PBE+U run on hexagonal Fe2Te3O9 in P63/m finished: cell length a = 8.346 Å, lattice constant c = 7.551 Å
HSE06@PBE run on AlN in Fm-3m, -2% biaxial strain in the (001) plane finished: calculated energy band gap = 5.75 eV [experimental value: unstrained AlN (phase not stated): band gap 6.2 eV (298 K, second group's measurement, ±0.1 eV, optical absorption)]
RPBE run on CdF2, 2D sheet, uniaxially strained by +3.2% along a shortest lattice vector finished: ionization energy = 8.49 eV
PBEsol run on PtCu3Al8 in C222 finished: density of electronic states g(E) within roughly 0.4 eV on either side of the Fermi level = 0.370 states/eV per atom